crystal; case; theory; r_min(Bi–Mo) measured from the solute [Å]; Bader charge of the Bi solute [e]; bismuth solute atomic volume from Voronoi analysis [Å³]
Bi solute atom at the Σ9 (114) symmetric tilt grain boundary about the [11̄0] axis in body-centred cubic Mo; solute at its minimum-energy site, area per solute 0.84 nm²; DFT-r2SCAN; 2.80; -0.15; 20.7